ordered Ba₀.₈₇₅Ca₀.₁₂₅O (P6̄m2, No. 187) by rigid-ion Morse (force field) → bulk modulus 59 GPa
Ni₂PtMo (Pmm2, No. 25) by SevenNet-0 (machine-learned potential) → bulk modulus 227 GPa
ordered Cs₀.₅Rb₀.₅InO (Cm, No. 8) by DFT (LDA) → bulk modulus 29 GPa
NaRbTeBr₄Cl₂ (C2, No. 5) by HSE12 → bulk modulus 9 GPa
LuYGe₂O₇ (C2, No. 5) by DFT-PBEsol → bulk modulus 130 GPa
SnGeSi4 (I-4m2) by PET-OMAD-S (machine-learned potential) → bulk modulus 74 GPa
Y3CuZn3Si2 (P-62m) by DFT-PBEsol → bulk modulus 95 GPa
Au₂Cs₃Br (Immm, No. 71) by DFT-PBEsol → bulk modulus 11 GPa
PtAg3 (P4/mmm) by DFT-PBEsol → bulk modulus 150 GPa
Ag2CuAl (Pmmm) by DFT-PBEsol → bulk modulus 125 GPa
AuK₂Cl₄ (P4/mmm, No. 123) by MACE-MPA-0 (machine-learned potential) → bulk modulus 14 GPa
ZnNiRhSc (F4̄3m, No. 216) by DFT-PBEsol → bulk modulus 156 GPa
Al₂InNP₂ (Imm2, No. 44) by PET-OMat-S (machine-learned potential) → bulk modulus 91 GPa
TaZrAg (Cmme, No. 67) by PET-OMAD-S (machine-learned potential) → bulk modulus 119 GPa
Ba4Sc4AsP3 (I4mm) by DFT-PBEsol → bulk modulus 25 GPa
TlBiCl6 (P312) by SevenNet-0+D3(BJ) (machine-learned potential) → bulk modulus 12 GPa
fluorite CdF₂ (Fm3̄m, No. 225) by AFQMC → bulk modulus 116 GPa; vs experiment: bulk modulus 105.4 GPa (fluorite, 295 K, adiabatic, ultrasonic pulse)
SnZrTe₄ (P3m1, No. 156) by rVV10 → bulk modulus 28 GPa
MoBaPO₆ (P312, No. 149) by SevenNet-l3i5 (machine-learned potential) (remark: not the ground state) → bulk modulus 108 GPa
W₇Ge (Pm3̄, No. 200) by DFT-PBEsol → bulk modulus 296 GPa
TaWVO₆ (P4₂nm, No. 102) by PET-OMat-S (machine-learned potential) (remark: not the ground state) → bulk modulus 174 GPa
CuCrTa₂ (Fm3̄m, No. 225) by DFT-PBEsol → bulk modulus 221 GPa
SnCr₂ (I4/mmm, No. 139) by DFT-HSE06 → bulk modulus 195 GPa
SnAl₂GaCo₄ (Pmmm, No. 47) by DFT-PBEsol → bulk modulus 184 GPa